Task: estimate the r2SCAN-D4/SMD//B3LYP-D4 result for Ge-O acid hydrolysis of Ge(OH)₃-OH by H₃O⁺(aq) (associative alternative to the lowest reaction path identified, at 1 M etchant with 3 more explicit waters) (remark: this method missed its lab check; probably too high, as the hydronium must stay beside the bond).
Answer: free energy of activation ΔG_act (25 °C, max. rise from reactants or any prior minimum) 42.4 kJ mol⁻¹

Q: What does ωB97M-V/SMD//B3LYP-D4 give for the aqueous oxidation of the Ge-Ge bond of Ge(OH)F2-GeH3 (a cluster model of germanium) by peracetic acid (3 further explicit waters, etchant at 1 mol/L, a second alternative to the lowest path found, multistep oxidation) (remark: this method missed its lab check; rough, as a constrained structure stands in for a saddle; ωB97M-V's barriers for Ge and SiGe are far above those from measured etch rates)?
A: The free energy of activation ΔG_act (25 °C, max. rise from reactants or any prior minimum) is 100.5 kJ mol⁻¹.

Task: estimate the ωB97M-V/C-PCM//B3LYP-D4 result for HF-mediated Si–O bond scission in the SiGe model cluster SiH₂(GeH₃)-OH in water (explicit solvation by 3 further H2O, 1 mol dm⁻³ etchant, by an associative mechanism) (remark: this method missed its lab check).
Answer: free energy of activation ΔG_act (25 °C, max. rise from reactants or any prior minimum) 67.3 kJ mol⁻¹ and log10 of the reaction rate per bond in 1/s from the Eyring equation at 25 °C with 1 M etchant 1.0

Q: What does PBE0-D3(BJ)/SMD//B3LYP-D4 give for the aqueous reaction Si(NH₂)₂(OH)-NHSiH₃ + F⁻ (Si–N cleavage, SiN_x cluster model) (no further explicit waters, etchant at 1 mol/L, associative path) (remark: this method missed its lab check; with so few waters the barrier may be far off; ωB97M-V's Si-N barriers are far below those from measured etch rates)?
A: The free energy of activation ΔG_act (25 °C, max. rise from reactants or any prior minimum) is 72.1 kJ mol⁻¹ and the log10 of the reaction rate per bond in 1/s from the Eyring equation at 25 °C with 1 M etchant is 0.2.

Task: estimate the LC-ωPBE-D3(BJ)/SMD//B3LYP-D4 result for the rupture of the Ti–N bond of Ti(OH)₃-NHTi(OH)₃ (a molecular model of the oxidised surface of titanium nitride) by the HF₂⁻ anion in water (3 additional explicit water molecules, 1 M etchant, pathway in which the metal first binds the incoming group) (remark: this method missed its lab check; the metal has fewer neighbors than in many solids, so may react far more easily than its film; the metal may hold too few waters; ωB97M-V's barriers on metals are below measured ones; forms with a further bridge, which can be much lower, were left out).
Answer: free energy of activation ΔG_act (25 °C, max. rise from reactants or any prior minimum) 21.8 kJ mol⁻¹ and log10 of the reaction rate per bond in 1/s from the Eyring equation at 25 °C with 1 M etchant 9.0

Task: estimate the ωB97M-V/SMD//B3LYP-D4 result for Si–N bond cleavage in the silicon nitride cluster model SiF₃-N(SiH₃)₂ by HF with acetic acid in aqueous solution (microsolvated by 3 additional H2O, c(preassociated etchant) = 1 mol/L, competing associative path, not the lowest path found) (remark: this method missed its lab check; ωB97M-V's Si-N barriers are far below those from measured etch rates).
Answer: free energy of activation ΔG_act (25 °C, max. rise from reactants or any prior minimum) 30.5 kJ mol⁻¹

Q: What does ωB97M-V/SMD//B3LYP-D4 give for Ge–Ge bond oxidation in GeH₂(GeH₃)-GeH₃ (a germanium cluster model) by H₂O₂ in aqueous solution (c(etchant) = 1 mol dm⁻³, one-step oxidation, no extra explicit water molecules) (remark: this method missed its lab check; a closed shell was kept, though an open one is lower; B3LYP-D4 and ωB97M-V disagree, so the saddle may be misplaced; probably too high, as this functional overestimates saddles with a long O-O bond; ωB97M-V's barriers for Ge and SiGe are far above those from measured etch rates)?
A: The free energy of activation ΔG_act (25 °C, max. rise from reactants or any prior minimum) is 188.6 kJ mol⁻¹, the log10 of the reaction rate per bond in 1/s from the Eyring equation at 25 °C with 1 M etchant is -20.3 and the log10 k_Eyring (second order, per bond, k in L mol⁻¹ s⁻¹, dilute limit, 25 °C) is -20.3.

Q: What does LC-ωPBE-D3(BJ)/SMD//B3LYP-D4 give for the oxidation of the Ge–Si bond in Ge(SiH₃)₃-SiH₃ (a cluster model of SiGe) by aqueous H₂O₂ in the presence of HF (3 more H2O in the explicit shell, preassociated etchant at 1 mol/L, alternative to the lowest route, oxidation in one elementary step) (remark: this method missed its lab check; ωB97M-V's barriers for Ge and SiGe are far above those from measured etch rates)?
A: The free energy of activation ΔG_act (25 °C, max. rise from reactants or any prior minimum) is 144.9 kJ mol⁻¹.

Task: estimate the ωB97M-V/C-PCM//B3LYP-D4 result for the NH₃-promoted hydrolytic scission of the Si-O bond in Si(OH)₃-OGe(OH)₃, modelling oxidized SiGe, in aqueous solution (explicit solvation by 3 further H2O, 1 mol dm⁻³ etchant, by an associative mechanism) (remark: this method missed its lab check).
Answer: free energy of activation ΔG_act (25 °C, max. rise from reactants or any prior minimum) 61.0 kJ mol⁻¹ and log10 of the reaction rate per bond in 1/s from the Eyring equation at 25 °C with 1 M etchant 2.1

Q: What does ωB97M-V/C-PCM//B3LYP-D4 give for the aqueous cleavage of the Ga-N bond of GaCl2(H2O)-NHGa(OH)2(H2O) (a cluster model of GaN) by water (3 further explicit waters, in pure water, hydrolysis) (remark: this method missed its lab check; the metal has fewer neighbors than in many solids, so may react far more easily than its film; the metal may hold too few waters; ωB97M-V's barriers on metals are below measured ones; forms with a further bridge, which can be much lower, were left out)?
A: The free energy of activation ΔG_act (25 °C, max. rise from reactants or any prior minimum) is 32.7 kJ mol⁻¹ and the log10 of the pseudo-first-order Eyring rate constant per bond in s⁻¹ at 25 °C in pure water is 7.1.

Q: What does LC-ωPBE-D3(BJ)/SMD//B3LYP-D4 give for neutral Al–P bond hydrolysis in AlCl₂(H₂O)–PH₂ (AlP cluster model) in water (microsolvated by 3 additional waters, hydrolysis in pure water) (remark: this method missed its lab check; the metal has fewer neighbors than in many solids, so may react far more easily than its film; the metal may hold too few waters; ωB97M-V's barriers on metals are below measured ones)?
A: The free energy of activation ΔG_act (25 °C, max. rise from reactants or any prior minimum) is 28.5 kJ mol⁻¹ and the log10 of the pseudo-first-order Eyring rate constant per bond in s⁻¹ at 25 °C in pure water is 7.8.

Task: estimate the r2SCAN-D4/SMD//B3LYP-D4 result for the reaction SiH₂(SiH₃)-SiH₃ + OH⁻ (Si-Si cleavage, aqueous, Si cluster model) (cluster-continuum, 1 added explicit waters, etchant at 1 M, addition–elimination via an adduct) (remark: this method missed its lab check; the vibrations don't confirm a saddle; with so few waters the barrier may be far off).
Answer: free energy of activation ΔG_act (25 °C, max. rise from reactants or any prior minimum) 32.4 kJ mol⁻¹ and log10 of the reaction rate per bond in 1/s from the Eyring equation at 25 °C with 1 M etchant 7.1

Q: What does ωB97M-V/SMD//B3LYP-D4 give for the aqueous-phase H₂O₂ oxidation of the SiH(SiH₃)₂-SiH₃ cluster model of Si at its Si-Si bond (2 extra explicit H2O, [etchant] = 1 M, one-step oxidation, not the lowest path found) (remark: this method missed its lab check)?
A: The free energy of activation ΔG_act (25 °C, max. rise from reactants or any prior minimum) is 135.8 kJ mol⁻¹.

Task: estimate the r2SCAN-D4/SMD//B3LYP-D4 result for the aqueous reaction HfF₃-OSi(OH)₃ + HCl (Hf–O cleavage, Hf silicate cluster model) (explicit solvation by 3 further H2O, 1 mol/L etchant with its constituents already together, a pathway other than the lowest identified, initiated by coordination of the new group to the metal) (remark: this method missed its lab check; the metal has fewer neighbors than in many solids, so may react far more easily than its film; the metal may hold too few waters; ωB97M-V's barriers on metals are below measured ones; forms with a further bridge, which can be much lower, were left out).
Answer: free energy of activation ΔG_act (25 °C, max. rise from reactants or any prior minimum) 46.4 kJ mol⁻¹

Q: What does r2SCAN-D4/SMD//B3LYP-D4 give for wet-chemical scission of the organosilicate low-k model compound Si(OH)F₂–CH₃ at its Si–C bond by two molecules of HF in aqueous medium (1 M pre-complexed etchant, +3 explicit H2O, associative route) (remark: this method missed its lab check; B3LYP-D4 and ωB97M-V disagree, so the saddle may be misplaced)?
A: The free energy of activation ΔG_act (25 °C, max. rise from reactants or any prior minimum) is 126.0 kJ mol⁻¹ and the log10 k (Eyring, per bond, k in s⁻¹, 25 °C, 1 M preassociated etchant) is -9.3.

Q: What does r2SCAN-D4/SMD//B3LYP-D4 give for rupture of the silicon–oxygen bond of the low-k organosilicate model compound Si(CH₃)(OH)₂-OSi(OH)₃ by the H₂F₃⁻ anion in an aqueous medium (explicit solvation by 3 further H2O, 1 mol dm⁻³ etchant, by an associative mechanism) (remark: this method missed its lab check)?
A: The free energy of activation ΔG_act (25 °C, max. rise from reactants or any prior minimum) is 61.8 kJ mol⁻¹ and the log10 of the reaction rate per bond in 1/s from the Eyring equation at 25 °C with 1 M etchant is 2.0.

Q: What does LC-ωPBE-D3(BJ)/SMD//B3LYP-D4 give for neutral Si–Ge bond hydrolysis in Si(GeH₃)(OH)₂–GeH₃ (SiGe cluster model) in water (direct mechanism in pure water, no adduct, 6 extra explicit H2O, alternative to the lowest-energy path found) (remark: this method missed its lab check; ωB97M-V's barriers for Ge and SiGe are far above those from measured etch rates)?
A: The free energy of activation ΔG_act (25 °C, max. rise from reactants or any prior minimum) is 85.9 kJ mol⁻¹.

Task: estimate the PBE0-D3(BJ)/SMD//B3LYP-D4 result for the aqueous oxidation of the Si-H bond of Si(SiH₃)₂F-H (a cluster model of silicon) by H₂O₂ with F⁻ (3 extra explicit H2O, preassociated etchant at 1 mol/L, multistep oxidation) (remark: this method missed its lab check).
Answer: Gibbs free energy of activation ΔG‡ at 25 °C for the greatest climb from the reactants or any previously reached minimum (whether or not on the path) 62.5 kJ mol⁻¹ and log10 k (Eyring, per bond, k in s⁻¹, 25 °C, 1 M preassociated etchant) 1.8

Q: What does ωB97M-V/SMD//B3LYP-D4 give for the aqueous cleavage of the Si-C bond of SiF3-CH2SiH3 (a cluster model of SiC or SiCO) by two HF (3 further explicit waters, etchant at 1 mol/L, its parts already together, associative path) (remark: this method missed its lab check)?
A: The free energy of activation ΔG_act (25 °C, max. rise from reactants or any prior minimum) is 139.9 kJ mol⁻¹ and the log10 k (Eyring, per bond, k in s⁻¹, 25 °C, 1 M preassociated etchant) is -11.7.

Task: estimate the r2SCAN-D4/SMD//B3LYP-D4 result for the oxidation of the Si–H bond of Si(OH)₃-H in aqueous H₂O₂/HCl solution (cluster + 3 explicit waters, 1 mol dm⁻³ etchant as a preassociated complex, competing non-lowest path, multistep oxidation) (remark: this method missed its lab check).
Answer: free energy of activation ΔG_act (25 °C, max. rise from reactants or any prior minimum) 81.8 kJ mol⁻¹

Q: What does ωB97M-V/SMD//B3LYP-D4 give for the reaction of the HF₂⁻ anion with Zr(OH)₃–OZr(OH)₃ (model compound for ZrO₂) that cleaves the Zr–O linkage in water (6 additional explicit water molecules, 1 M etchant, pathway in which the metal first binds the incoming group) (remark: this method missed its lab check; the metal has fewer neighbors than in many solids, so may react far more easily than its film; the metal may hold too few waters; ωB97M-V's barriers on metals are below measured ones; forms with a further bridge, which can be much lower, were left out)?
A: The free energy of activation ΔG_act (25 °C, max. rise from reactants or any prior minimum) is 60.3 kJ mol⁻¹ and the log10 of the reaction rate per bond in 1/s from the Eyring equation at 25 °C with 1 M etchant is 2.2.

Q: What does ωB97M-V/SMD//B3LYP-D4 give for HF-mediated W–O bond scission in the WO₃ model cluster WO₂(OH)-OWO₂OH in water (+2 explicit H₂O, c(etchant) = 1 mol/L, metal first coordinates the entering group, alternative to the most favorable path found) (remark: this method missed its lab check; the vibrations don't confirm a saddle; the metal has fewer neighbors than in many solids, so may react far more easily than its film; the metal may hold too few waters; ωB97M-V's barriers on metals are below measured ones; forms with a further bridge, which can be much lower, were left out)?
A: The free energy of activation ΔG_act (25 °C, max. rise from reactants or any prior minimum) is 47.6 kJ mol⁻¹.

Task: estimate the LC-ωPBE-D3(BJ)/SMD//B3LYP-D4 result for two-HF cleavage of the B-O bond of the BSG cluster B(OH)F-OSi(OH)₃, aqueous phase (microsolvated by 3 additional H2O, c(preassociated etchant) = 1 mol/L, competing associative path, not the lowest path found) (remark: this method missed its lab check).
Answer: free energy of activation ΔG_act (25 °C, max. rise from reactants or any prior minimum) 49.7 kJ mol⁻¹

Task: estimate the ωB97M-V/SMD//B3LYP-D4 result for the aqueous cleavage of the Si-N bond of Si(NHSiH3)F2-NHSiH3 (a cluster model of silicon nitride) by F⁻ (3 further explicit waters, etchant at 1 mol/L, an alternative to the lowest path found, associative path) (remark: this method missed its lab check; ωB97M-V's Si-N barriers are far below those from measured etch rates).
Answer: free energy of activation ΔG_act (25 °C, max. rise from reactants or any prior minimum) 63.3 kJ mol⁻¹